First-principles data

hafnium germanate (HfGeO<sub>4</sub>) in Cmmm, No. 65, biaxially strained by +1% in the (001) plane by LDA → longest distance from O to its first shell of neighbours 2.094 Å, strain normal to the (001) plane -0.622 %
Al<sub>2</sub>TaNbO<sub>8</sub> in Pnc2, No. 30 by MACE-MPA-0 (machine-learned potential) → formation energy -3.00 eV per atom